DFT results

monoclinic HfO2 in P21/c, lutetium on the hafnium site complexed with tin on the hafnium site (Lu_Hf–Sn_Hf), charge -1, atom: Sn with 7 O at 2.00 to 2.52 Å, part of the defect; r2SCAN ΔSCF (remark: such values missed their lab check, which had only other elements); Sn 3d core-level binding energy shift relative to substitutional Sn on the Hf site in charge state 0 -0.26 eV; initial-state contribution to the Sn 3d core-level shift relative to substitutional Sn on the Hf site in charge state 0 -0.27 eV; core-hole screening contribution to the Sn 3d binding-energy shift with respect to substitutional Sn_Hf with charge 0 0.01 eV
Al6Re in Cmcm, 0.2 at% Al above stoichiometry; r2SCAN + transition-state theory with r2SCAN vibrations (remark: this method missed its lab check on diffusion in compounds; a lower path may exist; may not be converged with the cell's size); Arrhenius activation energy of the a-axis mass-transport diffusion coefficient of complete formula units (not a tracer coefficient) at 300 °C 4.24 eV; common logarithm of the a-axis net-transport diffusivity (not the tracer value) of whole formula units in cm²/s at 100 °C -58.7; common logarithm of the a-axis net-transport diffusivity (not the tracer value) of whole formula units in cm²/s at 300 °C -38.7; common logarithm of the a-axis net-transport diffusivity (not the tracer value) of whole formula units in cm²/s at 400 °C -33.1; pre-exponential factor of the net-transport (non-tracer) diffusion coefficient of whole formula units along the a axis 0.04 cm²/s; activation volume ΔV* of the net-transport diffusion coefficient of complete formula units along a (not a tracer coefficient) 0.46 atomic volumes